Computed values

Within SCAN, VTaLa2O8 (I-4m2) (remark: doubtful: it includes the strain energy of another functional's geometry) is found to have an energy of mixing ΔE_mix (reference states: LaVO4 and LaTaO4, both in space group I41/amd) of 1.726 meV/atom.